Simulation summary

KZn4P3 (R-3m), Sm on Zn's site, site 6c at 0 0 0.2 by r2SCAN with HSE06 band edges → N_unpaired (excluding 4f, q = +1) 0.00, N_unpaired (excluding 4f, q = 0) 1